crystal, symmetry, case, functional, remark, result
1T-PtSe2, -, "neutral vacancy on the Pt sublattice (VPt), periodic cell with 27 atoms", LDA, -, average DOS within approximately ±0.4 eV of the Fermi level 0.301 states/eV per atom
Sc2AgTiN4, P-6m2, "C atom occupying a N lattice site (CN) (5-fold site), dopant: C, 6.25%", PBEsol, doubtful, average DOS within approximately ±0.4 eV of the Fermi level 0.252 states/eV per atom
RuCoAl4, R-3m, "Ge substituting for Al (4-fold site), 25% Ge", RPBE, -, average DOS within approximately ±0.4 eV of the Fermi level 0.522 states/eV per atom
Ti9WGe6, Amm2, "neutral vacancy on the Ge sublattice (VGe) (site 4 of 4), periodic cell with 32 atoms", PBE, -, average DOS within approximately ±0.4 eV of the Fermi level 0.834 states/eV per atom
NbNiAl2, I-4m2, "Si atom occupying an Al lattice site (SiAl) (site 2 of 2), on 1 of 18 sublattice sites", PW91, -, average DOS within approximately ±0.4 eV of the Fermi level 0.811 states/eV per atom
LiMg2Ga, Fm-3m, "neutral Li-on-Ga antisite defect (LiGa), periodic cell with 32 atoms", LDA, -, average DOS within approximately ±0.4 eV of the Fermi level 0.234 states/eV per atom
MoN, P63/mmc, "O atom occupying a N lattice site (ON), dopant: O, 25%", MS2, -, average DOS within approximately ±0.4 eV of the Fermi level 0.539 states/eV per atom
PtSTe, P3m1, "neutral Pt-on-S antisite defect (PtS), periodic cell with 27 atoms", PBE+D3(BJ), -, average DOS within approximately ±0.4 eV of the Fermi level 0.268 states/eV per atom
W3GeSi5, Fmm2, "neutral vacancy on the Si sublattice (VSi) (next to 1 Ge, 4 Si and 5 W), periodic cell with 27 atoms", PBE, -, average DOS within approximately ±0.4 eV of the Fermi level 0.333 states/eV per atom
TaWSSe3, P3m1, -, LDA, doubtful, average DOS within approximately ±0.4 eV of the Fermi level 0.364 states/eV per atom
Co2Cr3FeO8, R-3m, -, PBE, not the ground state; doubtful, average DOS within approximately ±0.4 eV of the Fermi level 0.478 states/eV per atom; spin polarization around the Fermi energy -23.45 %
TaW2ZrSeS7, Pm, -, PBE+D3(BJ), -, average DOS within approximately ±0.4 eV of the Fermi level 0.486 states/eV per atom; ΔH_mix relative to TaW2ZrS8 (Pmm2) and TaW2ZrSe8 (Pmm2) 4.960 meV/atom
ZrTaC2, P4/mmm, "Mn atom occupying a Ta lattice site (MnTa), on 1 of 8 sublattice sites", PBEsol, -, average DOS within approximately ±0.4 eV of the Fermi level 0.303 states/eV per atom; spin polarization around the Fermi energy 10.12 %; net magnetic moment of the simulation cell (spin only) 2.747 Bohr magnetons; largest local spin magnetic moment μ_spin 3.078 Bohr magnetons
TaSi3C4, P3m1, -, PBE, doubtful, average DOS within approximately ±0.4 eV of the Fermi level 0.227 states/eV per atom
NbWSe4, P-6m2, -, PBE+D3(BJ), -, average DOS within approximately ±0.4 eV of the Fermi level 0.401 states/eV per atom
B2 AlRu, Pm-3m, "Nb atom occupying an Al lattice site (NbAl), dopant: Nb, 12.5%", PBE, doubtful, average DOS within approximately ±0.4 eV of the Fermi level 0.639 states/eV per atom
YRu2Si2, I4/mmm, "neutral Y-on-Ru antisite defect (YRu), periodic cell with 25 atoms", SCAN, -, average DOS within approximately ±0.4 eV of the Fermi level 0.501 states/eV per atom
B2 CoFe, Pm-3m, "neutral Co-on-Fe antisite defect (CoFe), periodic cell with 32 atoms", WC, -, average DOS within approximately ±0.4 eV of the Fermi level 0.762 states/eV per atom; spin polarization around the Fermi energy -57.28 %; net magnetic moment of the simulation cell (spin only) 71.19 Bohr magnetons; largest local spin magnetic moment μ_spin 2.811 Bohr magnetons
ordered Ta0.25Nb0.75P, Pmm2, -, r2SCAN, -, average DOS within approximately ±0.4 eV of the Fermi level 0.274 states/eV per atom
RuCuAl4, R-3m, "Cd atom occupying an Al lattice site (CdAl) (4-fold site), on 1 of 16 sublattice sites", PBEsol, -, average DOS within approximately ±0.4 eV of the Fermi level 0.403 states/eV per atom
Ta2Si3C5, Cm, -, r2SCAN, doubtful, average DOS within approximately ±0.4 eV of the Fermi level 0.192 states/eV per atom
HfTeH2, P4/mmm, -, revTPSS, -, average DOS within approximately ±0.4 eV of the Fermi level 0.347 states/eV per atom
Re3WS4Se4, P-6m2, -, optB88-vdW, -, average DOS within approximately ±0.4 eV of the Fermi level 0.578 states/eV per atom; largest local spin magnetic moment μ_spin 0.001 Bohr magnetons
pyrite-type PtSb2, Pa-3, "Sn atom occupying a Sb lattice site (SnSb), on 1 of 16 sublattice sites", r2SCAN, -, average DOS within approximately ±0.4 eV of the Fermi level 0.228 states/eV per atom